Calculated properties

compound  space group  method  result
hexagonal Pt$_{6}$CrV  P$\bar{6}$m2, No. 187  DFT (r2SCAN)  Fermi-level DOS projected onto V 3d orbitals (per eV per V atom) 1.68; Fermi-level DOS projected onto Cr 3d orbitals (per eV per Cr atom) 1.57; Fermi-level DOS projected onto Pt 5d orbitals (per eV per Pt atom) 1.08
rhombohedral YRbS$_{2}$  R$\bar{3}$m, No. 166  r²SCAN+rVV10  conduction-band effective mass 0.56 m_0
BaMg3In3  Pmmn  DFT (r2SCAN)  average partial charge on barium by Bader partitioning 1.18 e; average partial charge on magnesium by Bader partitioning 1.37 e; average partial charge on indium by Bader partitioning -1.76 e
monoclinic PtK$_{2}$S$_{15}$  Cc, No. 9  r²SCAN+rVV10  ⟨V$_{Bader}$⟩(K) 22.8 Å^3; ⟨V$_{Bader}$⟩(Pt) 16.2 Å^3; ⟨V$_{Bader}$⟩(S) 25.4 Å^3